DFT results

We ran r²SCAN on Cu on the Zn site (Cu$_{\mathrm{Zn}}$) in ZnAu$_{2}$At$_{4}$ (P$\bar{4}$2m) (1 in 4) and found that its substitution energy is 1.21 eV.
We ran mBEEF on P on the S site (P$_{\mathrm{S}}$) (site 4 of 4) in Pb$_{6}$S$_{4}$SeTe (Cm) (1 in 12) (remark: doubtful: it includes the strain energy of another functional's geometry) and found that its substitution energy is 2.16 eV.